{"formula": "CoNi4Pd4", "sg": "I4/mmm", "xc": "PBEsol+DMFT", "largest lasting magnetic moment of any d shell in the paramagnetic regime [μ_B]": 1.873, "max. d-shell μ_inst [μ_B]": 1.988}
{"formula": "AgCuF3(001) surface", "sg": "Pnma", "case": "d_slab = 8.3 Å", "xc": "PBEsol+DMFT", "largest lasting magnetic moment of any d shell in the paramagnetic regime [μ_B]": 0.965, "max. d-shell μ_inst [μ_B]": 0.984}